First-principles data

1. cubic ZnMg3Te4 (P-43m, #215), (210) facet, outermost layer Te, subsurface MgZn, from the bulk band edges: r2SCAN+rVV10 ionization potential 6.0 eV
2. monoclinic Mg3Se2S (Cc, #9), (13-3) facet, outermost layer Mg3Se2S, subsurface Mg3Se2S, from the bulk band edges: HSE06 ionization potential 6.8 eV
3. cubic Ga8SbAs7 (F-43m, #216), (100) facet, outermost layer a half layer of Ga, subsurface 4 As, from the bulk band edges: r2SCAN ionization potential 4.4 eV
4. trigonal Y2O2CN2 (P-3m1, #164), (10-10) facet, outermost layer a half layer of CN2, subsurface YO, from the bulk band edges: HSE06 ionization potential 6.5 eV
5. M-Ta3LiO8, (22-1) facet, outermost layer O, subsurface O, 2 O, O, O and LiTa3, from the bulk band edges: r2SCAN ionization potential 8.0 eV
6. defect chalcopyrite Ga2CdSe4 (I-4, #82), (102) facet, outermost layer CdGa2Se3, subsurface Se, from the bulk band edges: r2SCAN+rVV10 ionization potential 6.4 eV
7. β-Mo2ZrO8, (110) facet, outermost layer O, subsurface a half layer of Mo, O, O, 2 O and MoO, from the bulk band edges: HSE06 ionization potential 10.7 eV
8. monoclinic Zn3MgS4 (Pm, #6), (011) facet, outermost layer Zn2S2, subsurface MgZnS2, from the bulk band edges: HSE06 ionization potential 7.1 eV
9. hexagonal LaO3H3, (11-20) facet, outermost layer 2 H, subsurface O and O, from the bulk band edges: r2SCAN ionization potential 5.7 eV
10. monoclinic ScCuAs2O7 (C2, #5), (001) facet, outermost layer a half layer of O, subsurface As, from the bulk band edges: r2SCAN ionization potential 6.5 eV
11. monoclinic Ta3GdO9 (P21/m, #11), (10-2) facet, outermost layer 2 O, subsurface 2 O and O, from the bulk band edges: HSE06 ionization potential 8.6 eV
12. tetragonal CrYO4 (I41/a, #88), (001) facet, outermost layer 2 O, subsurface YCr, from the bulk band edges: HSE06 ionization potential 7.2 eV
13. tetragonal Cu2CaO4 (I41/a, #88), (110) facet, outermost layer a half layer of Ca, subsurface O, from the bulk band edges: r2SCAN ionization potential 6.0 eV
14. trigonal ZnCdSe2 (P3m1, #156), (10-12) facet, outermost layer a half layer of Zn, subsurface Se, from the bulk band edges: r2SCAN+rVV10 ionization potential 6.1 eV
15. triclinic RuCuF6 (P-1, #2), (1-11) facet, outermost layer a half layer of F, subsurface 2 F and CuRu, from the bulk band edges: r2SCAN ionization potential 7.1 eV
16. cubic AuSrBaAs (F-43m, #216), (331) facet, outermost layer a half layer of Au, subsurface Ba, from the bulk band edges: r2SCAN+rVV10 ionization potential 3.2 eV